Simulation summary

Crystal & System & Functional & Remark & First-intermediate (adduct) electronic energy relative to the free reactants [kJ/mol] & E$_{el}$(INT2, bond cleaved, new group on the center) − E$_{el}$(separated reactants) [kJ/mol] & E$_{elec}$(TS3, H transfer) − ΣE_elec(isolated reactants) [kJ/mol] \\
\hline
Si–Si bond cleavage in the SiGeSn cluster model Si(SiH$_3$)(SnH$_3$)(OH)-SiH$_3$ by HF$_2$⁻ in aqueous solution & extra explicit waters: 3, etchant: 1 M, mechanism: associative & ωB97M-V/SMD//B3LYP-D4 & this method missed its lab check & -40.5 & 7.8 & 12.5 \\